We ran r2SCAN meta-GGA on the (12$\bar{3}$5) rhombohedral Nb$_4$Ru surface (space group R$\bar{3}$m) and found that its vacuum work function is 3.83 eV.